Computed values

According to HSE06 on r2SCAN geometries, the O atom (of those within 4 Å) whose 1s level changes most at an O vacancy (charge 0) in amorphous In-Ga-Zn-O (In:Ga:Zn = 2:1:3) (remark: such values missed their lab check; a learned potential made the glass; some sites may ionize in a larger cell; some sites include a lasting rearrangement of the glass) has a size of the quadrupole coupling C_Q of ¹⁷O (mean over the 5 sites where it's bonded to 1 In, 1 Ga and 2 Zn) of 2.49 MHz. According to r2SCAN+rVV10//rev-vdW-DF2, the reaction MoOCl4* → MoOCl3* + Cl* on Si-terminated Mo3Si(110) precovered with 5.2 I per nm² (1.35 nm² cell) (remark: the same calculation in rev-vdW-DF2 missed its lab check on clean surfaces' barriers; only an estimate, as no saddle converged) has an activation barrier from the adsorbed reactant of 0.50 eV. According to r2SCAN meta-GGA, interstitial Cr diffusion in alpha-quartz GeO2 in P3121 (path: the lowest for long-range travel along one line, charge +3) (remark: a rival form or path lies close; the supercell may bias an open shell's anisotropy; not checked against measurements) has a slope of the migration barrier with tensile biaxial strain in the (001) plane of -8 meV/%, a slope of the migration barrier with tensile strain under uniaxial stress along [100] (minimum over orientations) of -18 meV/% and a slope of the migration barrier with tensile strain under uniaxial stress along [100] (maximum over orientations) of 16 meV/%. According to B3LYP-D4/C-PCM, the second intermediate in the aqueous cleavage of the Hf-N bond of HfF3-NH2 (a cluster model of the oxidised surface of a nitride of Hf) by HF2⁻ (3 further explicit waters, etchant at 1 mol/L, a path on which the metal first binds the new group; at this point: with the bond whole and a new group other than water on the metal) has a Hf-N distance (bond to the leaving group) of 2.359 Å. According to DD-r2SCAN, a defect pair of a Nb dopant on a Hf site and a N interstitial in m-HfO2 (in its lowest form at each charge) (remark: the pair may not be bound; not checked against measurements) has a relaxation volume (charge +3, Fermi level at the valence band top) of -0.4 Å³ and a relaxation volume (charge +3, Fermi level at the conduction band bottom) of 3.4 Å³. At the rev-vdW-DF2 level, gaseous Mg(C7H19Si2)2(C4H10O) (C7H19Si2 has SMILES C[Si](C)(C)[CH-][Si](C)(C)C, C4H10O has SMILES CCOCC) (from the crystal with space group C2221, 2 formula units per primitive cell) shows a dipole moment of 6.33 D, a mean Mg-O bond length of 2.088 Å and a mean Mg-C bond length of 2.140 Å. According to HSE06 on r2SCAN geometries, a Ga atom (bonded to 4 O; 3.94 Å from the defect) at an O vacancy holding one H (charge -1; as H on metal; the missing O was bonded to 4 Ga; nearest metals Ga at 1.4 Å, Ga at 1.8 Å, Ga at 2.3 Å, Ga at 2.5 Å and Ga at 3.3 Å) in amorphous oxide of In and Ga in the atomic ratio 1:5 (remark: such values missed their lab check; a learned potential made the glass; it may ionize in a larger cell; metals trap two of the electrons, and in HSE06 such forms are almost never as stable as charge +1; the sign means little, as η is near 1) has a quadrupole coupling C_Q of ⁷¹Ga of -17.9 MHz. According to r2SCAN meta-GGA, an O atom (bonded to 3 In; 3.11 Å from the defect) at an O vacancy with one H 2.7 Å away (charge -1; as H on metal; the missing O was bonded to 1 In, 1 Ga and 1 Zn; the metals nearest to the vacant site are Zn at 1.8 Å, In at 1.8 Å, In at 2.8 Å, In at 2.9 Å and Ga at 3.1 Å) in amorphous In-Ga-Zn oxide (In:Ga:Zn = 4:2:3) (remark: not checked against measurements; a learned potential made the glass; metals trap two of the electrons, and in HSE06 such forms are almost never as stable as charge +1; without the cell's charged background, about 0.2 eV higher per unit of positive charge; with the core hole its sign may differ) has an initial-state O 1s binding-energy shift (relative to its element's mean in the defect-free film) of -0.33 eV and an initial-state O 1s binding-energy shift (relative to the same atom without the defect) of -0.15 eV.